1. PaOBr3 (C2/m, monoclinic): derived from HSE06, and from the study of self-trapping (r2SCAN+rVV10, with the carrier's self-interaction removed) calculated Eg − STH level depth 1.73 eV
2. RbPbCl3 (Pnma, orthorhombic): derived from HSE06, and from the study of self-trapping (r2SCAN+rVV10, with the carrier's self-interaction removed) calculated Eg − STH level depth 2.53 eV
3. α-LiAlH4: derived from HSE06, and from the study of self-trapping (r2SCAN, with the carrier's self-interaction removed) calculated Eg − STH level depth 2.83 eV